DFT results

| crystal | space group | method | calculated direct band gap [eV] | measured |
|---|---|---|---|---|
| Ag2 Cl6 Hf1 | P-31c, #163 | HSE | 3.92 | - |
| Lu2 Se4 Sr1 | Pnma, #62 | HSE | 2.17 | - |
| Na1 O3 Rb1 Ru1 | Cmcm, #63 | r²SCAN | 0.78 | - |
| B1 C2 Li5 | C2/m, #12 | r²SCAN | 0.95 | - |
| Au1 Cd3 Cs1 Te4 | I-4m2, #119 | r2SCAN+rVV10 | 0.84 | - |
| magnesium sulfate | I4_1/amd, #141 | GGA-PBE | 5.49 | - |
| As2 O1 Sr4 | I4/mmm, #139 | GGA-PBE | 1.26 | - |
| bismuth tellurobromide | Pnma, #62 | HSE | 1.79 | BiTeBr (P3m1): smallest direct gap 0.59 eV (absorption edge) |